DFT results

Crystal, Symmetry, System, Functional, Remark, Substitution energy [eV]
Bi2STeCl2, P3m1, "Br substituting for Cl (site 1 of 2), 1 in 8", SevenNet-l3i5+D3(BJ) (machine-learned potential), -, 0.20
Ag2GeSbS4, Pmn2_1, "N_S (site 2 of 3), 1 of 16 replaced", DFT (PBEsol), "doubtful: the cells may differ in a second way, such as a distortion that only some of them made, so their differences needn't come from the stated change", 1.46
Ni2HfSi2, I4/mmm, "K_Hf, 1 of 5 replaced", HSE06 hybrid DFT, -, 4.56
Y2Cr2C3, C2/m, "P substituting for C (3-fold site), 1 in 12", DFT (PBEsol), -, -0.78
trilead tetraoxide, P4_2/mbc, "Ag_Pb (3-fold site), 1 of 12 replaced", DFT (PBEsol), -, 3.00
HgZn3Se2Te2, P3m1, "Mg substituting for Zn (next to 4 Se), 1 in 12", HSE06 hybrid DFT, -, -1.20
B2 ruthenium monosilicide, -, "Hf_Ru, 1 of 16 replaced", DFT (PBEsol), -, 2.49
TiMnPtAl, F-43m, "Sc substituting for Ti, 1 in 8", r2SCAN meta-GGA, doubtful, 0.72
Ca2SrTe3, P-3m1, "Sb_Te (next to 3 Ca and 3 Sr), 1 of 12 replaced", r2SCAN meta-GGA, -, 2.61
Zn2Cd5S7, P1, "Al_Cd (site 5 of 5), 1 of 10 replaced", HSE06 hybrid DFT, doubtful: it includes the strain energy of another functional's geometry, 0.40
CaGa4O7, C2/c, "Ru substituting for Ga (site 2 of 2), 1 in 16", DFT-LDA, doubtful: it includes the strain energy of another functional's geometry, 5.61
Ga8Ge, C2/m, "Zn substituting for Ga (next to 8 Ga and 1 Ge), 1 in 24", MACE-MPA-0 (machine-learned potential), doubtful, 0.10
Pt2CoCr, P4/mmm, "Cu_Co, 1 of 8 replaced", SCAN+rVV10, doubtful: it includes the strain energy of another functional's geometry, -1.13
Ag6YMg, C2/m, "Ta_Y, 1 of 4 replaced", HSE06 hybrid DFT, -, 2.81
rhombohedral sodium azide, -, "O_N (4-fold site), 1 of 39 replaced", BEEF-vdW, doubtful: it includes the strain energy of another functional's geometry, 0.92
Al8MoTaTi2, Pmm2, "Hg_Al (site 3 of 8), 1 of 16 replaced", DFT (PBEsol), -, 1.08